compound & symmetry & case & method & remark & result \\
\hline
NiGa$_{2}$SnO$_{6}$ & P-6m2 & - & DFT-r2SCAN & - & density of states within about 0.2 eV of the Fermi level 0.110 states/eV per atom \\
Co2Ni2GeSi3 & Pm & - & DFT-PBE & - & density of states within about 0.2 eV of the Fermi level 0.379 states/eV per atom \\
TiSeS & P-3m1 & -0.8% uniaxial strain along [11-20] & DFT (LDA) & - & density of states within about 0.2 eV of the Fermi level 0.272 states/eV per atom \\
Ba$_{2}$BiSbS$_{6}$ & Fm-3m & - & DFT-PBE & - & density of states within about 0.2 eV of the Fermi level 0.308 states/eV per atom \\
ZrNbN$_{2}$ & R-3m & - & rSCAN & - & density of states within about 0.2 eV of the Fermi level 0.354 states/eV per atom; mean Fermi velocity 8.386 10⁵ m/s \\
omega-phase Ti & - & - & DFT (LDA) & - & density of states within about 0.2 eV of the Fermi level 0.984 states/eV per atom; mean Fermi velocity 2.321 10⁵ m/s \\
NaLiNb$_{2}$Se$_{6}$ & R32 & - & DFT-r2SCAN & doubtful & density of states within about 0.2 eV of the Fermi level 0.151 states/eV per atom \\
GeSi$_{4}$C$_{5}$ & R3m & at a pressure of 6 GPa & rev-vdW-DF2 & - & density of states within about 0.2 eV of the Fermi level 0.166 states/eV per atom \\